Calculated properties

Crystal; Space group; Case; Method; Result
Y3Pd2Sn3; P-62m; -; HSE06; calculated band gap 0.00 eV
CaPd2Sn; Pmmn; (001) face, 10.6-Å-thick slab; PET-MAD-S 1.6 (machine-learned potential); surface energy 0.63 J/m²